Within r2SCAN+SOC, pyrite-type cadmium peroxide is found to have an undoped Seebeck coefficient at 900 K of 246 uV/K.

Within r2SCAN+rVV10, trigonal Ga<sub>2</sub>Mn<sub>2</sub>Se<sub>5</sub> (space group P-3m1, No. 164) (for T = 300 K) is found to have a size of cubic forces relative to harmonic forces in per cent for classical thermal motion of 21, a % of heat-carrying phonon scattering from 4ph processes of 10 and an off-diagonal contribution to lattice thermal conductivity in percent of 5.

Within r2SCAN+rVV10, tetragonal BiCa<sub>2</sub>SrN (space group P4/mmm, No. 123) is found to have a strontium phonon band centre of 128 cm-1, a calcium phonon band centre of 169 cm-1, a bismuth phonon band centre of 70 cm-1 and a nitrogen phonon band centre of 351 cm-1.

Valence-band holes in triclinic Al<sub>2</sub>Si<sub>4</sub>O<sub>12</sub> (space group P-1, No. 2) was studied in HSE06+SOC (remark: The holes are so heavy that they may hop rather than move in bands, which the calculation assumes), where its Seebeck coefficient at 600 K and a carrier concentration of 1e+18 cm⁻³ equals 784 uV/K, its Seebeck coefficient at 600 K and a carrier concentration of 1e+19 cm⁻³ equals 585 uV/K, its Seebeck coefficient at 600 K and a carrier concentration of 1e+20 cm⁻³ equals 386 uV/K and its Seebeck coefficient at 600 K and a carrier concentration of 1e+21 cm⁻³ equals 178 uV/K.

Within DFT-r2SCAN, NaGe3P3 (space group Pmc21) (at 600 K) is found to have an a-axis lattice thermal conductivity of 4.4 W m-1 K-1, a κ<sub>L</sub> along b of 0.44 W m-1 K-1 and a LTC along the c-axis of 0.99 W m-1 K-1.

tetragonal SnAlAgSe<sub>4</sub> (space group I-4, No. 82) was studied in r2SCAN+rVV10 (remark: without LO-TO splitting), where its highest optical phonon frequency at Γ equals 366 cm-1.

Within r2SCAN+rVV10 and r2SCAN, monoclinic C<sub>5</sub>H<sub>11</sub>KO<sub>8</sub>S (space group P2<sub>1</sub>, No. 4) (remark: signs depend on the cell's orientation) is found to have an e14 coefficient of 0.01 C/m², an e16 coefficient of -0.05 C/m², an e21 coefficient of -0.06 C/m², an e22 coefficient of 0.17 C/m², an e23 coefficient of -0.21 C/m² and an e25 coefficient of -0.01 C/m².

pyrochlore cadmium pyrotantalate was studied in DFT-r2SCAN, where its formation energy from the elements equals -2.5 eV/atom.